DFT results

compound  symmetry  system  theory  remark  result
amorphous indium-zinc oxide (1:5 In:Zn)  -  Zn atom (bonded to 5 O; to 4 O without the defect; 2.57 Å from the defect) at an O vacancy holding two H (charge +2; as one H on metal and a hydroxyl; the missing O was bonded to 2 In and 2 Zn; nearest metals Zn at 1.9 Å, Zn at 1.9 Å, In at 2.6 Å, In at 2.9 Å and Zn at 3.3 Å)  r2SCAN meta-GGA  such values missed their lab check; a learned potential made the glass  quadrupole coupling C_Q of ⁶⁷Zn 17.3 MHz; field-gradient asymmetry η 0.30
otherwise clean Si(001)-2×1 whose top layer is Ge  -  band of the antisymmetric Si-H stretch of SiH2 bonded to two Ge (one mode per cell) at the reacting site before the step SiH2* → SiH* + H* (bridging neighbouring atoms of two dimers in one row (Ge and Ge)), 2.4 nm² cell  rev-vdW-DF2  -  harmonic wavenumber 2097 cm-1
cubic Y2O3  Ia-3  Bi on Y's site, charge -1, spin 1/2, on the Y site with 6 O at a mean 2.28 Å, about C3 symmetry, nucleus: O with 3 Y at 2.20 to 2.30 Å and 1 Bi at 2.37 Å, 2.37 Å from the atom with the most spin, mean of 3 alike  HSE06 hybrid DFT  this charge is never the stable one  isotropic ¹⁷O hyperfine coupling a -22.2 MHz; axial ¹⁷O hyperfine coupling b (A∥ = a + 2b) -6.82 MHz; quadrupole coupling eQVzz/h of ¹⁷O -2.15 MHz; field-gradient asymmetry η 0.33; net spin on the atom (in its Voronoi cell) 0.059 electrons; net s spin on the atom (in its PAW sphere) 0.003 electrons
c-indium oxide  -  pair made of a N-for-O substitution and a Ga-for-In substitution, charge +3, spin 1, on the In site with 6 O at a mean 2.19 Å, about C1 symmetry, nucleus: O with 1 Ga at 1.97 Å and 3 In at 2.19 to 2.24 Å, 2.99 Å from the atom with the most spin  HSE06 hybrid DFT  the ground state is unsure  principal ¹⁷O hyperfine value (smallest in size) -1.49 MHz; principal ¹⁷O hyperfine value (middle in size) -1.56 MHz; principal ¹⁷O hyperfine value (largest in size) -8.49 MHz; core-polarization part of the isotropic ¹⁷O hyperfine coupling 1.77 MHz